Simulation summary

[r²SCAN] U2PN2 (P-3m1, #164), P-site As, site fraction 1/6: near-Fermi-level density of states (DOS, window half-width ≈ 0.4 eV) = 0.867 states/eV per atom, spin polarisation near the Fermi level = 84.32 %, net spin magnetization integrated over the cell = 18 Bohr magnetons, maximum spin magnetic moment on a single atom = 1.532 Bohr magnetons